Within r2SCAN+rVV10, the reaction O-H* + HfCl4 → O-HfCl3* + HCl at a full inhibitor layer of acetylacetone (enol) (bound by Hacac + OH* → C5H7O2* + H2O; 2.5 per nm²), less one molecule per cell, on disordered RuO₂ layer on Ru(0001), with 3.8 OH per nm² (a model of ruthenium's native oxide) (slab cell with a surface area of 1.57 nm²) (remark: not checked against measurements; one patch of a glass that a learned potential made) is found to have a reaction energy from the separated reactants to the separated products of -1.60 eV.
Within scalar-relativistic r2SCAN, an isolated neutral Nb–Rh atom pair (lowest-energy state found, classical scattering from the repulsive branch, Nb incident on Rh at rest, as a function of laboratory energy) (remark: not checked against measurements) is found to have a nuclear contribution to the stopping cross section at 190 eV of 420 eV Å², a nuclear contribution to the stopping cross section at 571 eV of 850 eV Å², a nuclear contribution to the stopping cross section at 1903 eV of 1670 eV Å² and a nuclear contribution to the stopping cross section at 5708 eV of 2680 eV Å².
Within LAK on r2SCAN geometries, an In atom (with a share of the trapped electrons; neighbours O at 2.16, 2.18 and 2.32 Å; H at 2.12 Å; nearest metal Zn at 2.63 Å; 1.94 Å from the defect) at an O vacancy holding one H (charge -1; as H on metal; the missing O was bonded to 2 In and 1 Zn; nearest metals In at 1.9 Å, Zn at 2.2 Å, In at 2.2 Å, Ga at 3.3 Å and Ga at 3.6 Å) in amorphous-phase InGaZnO₄ (remark: such values missed their lab check, which had only other elements; a learned potential made the glass; it may ionize in a larger cell; metals trap two of the electrons, and in HSE06 such forms are almost never as stable as charge +1; includes a lasting rearrangement of the glass) is found to have a ¹¹⁵In NMR quadrupolar coupling parameter C_Q of -380 MHz and a quadrupole asymmetry parameter η of 0.66.
The point defect Pt_Si in 4H-SiC (P6₃mc, no. 186) (h configuration on the Si sublattice, M(q = 0) = 2 μ_B, M(q = -1) = 3 μ_B) was studied in r²SCAN (remark: the spin is unsure), where its offset ΔQ of the potential energy curve minima for charge states 0 and -1 equals 0.66 amu^½ Å and its largest single-atom relaxation between charge states 0 and -1 equals 0.06 Å.
The point defect V_Hf in HfSi (Pnma, no. 62) was studied in r²SCAN (remark: this method missed its lab check on diffusion in compounds; a lower path may exist), where its energy barrier for migration in the a direction, Em equals 4.09 eV, its activation energy for diffusion along a (formation + migration), stoichiometric crystal at 300 °C equals 6.35 eV, its Em along c equals 4.09 eV and its defect formation energy plus migration barrier along the c axis, stoichiometric crystal at 300 °C equals 6.35 eV.
the Sn(SiCl₃)Cl₂⁻ + Cl dissociation channel of electron attachment to an isolated Sn(SiCl₃)Cl₃ molecule was studied in r2SCAN-D4//ωB97X-D3(BJ) (remark: not checked against measurements), where its thermochemical threshold at 0 K equals -0.19 eV.
wurtzite AlN alloyed with B at 2.08% of the cation sites (no applied stress, one quasirandom Al₄₇BN₄₈ supercell, lowest-energy route found for polarity inversion of 48 f.u., path unconstrained) was studied in r2SCAN+rVV10 (remark: not checked against measurements), where its switching barrier Eb equals 89.3 meV per formula unit.
one Ca atom on a free-standing h-BN sheet, one layer thick, with a 21.8° grain boundary built from 5-7 dislocation cores with B-B bonds was studied in RPBE on r2SCAN+rVV10 geometries (remark: not checked against measurements), where its out-of-plane diffusion barrier across the sheet from the top side, from the landing site equals 4.97 eV and its out-of-plane diffusion barrier across the sheet from the bottom side, from the landing site equals 4.75 eV.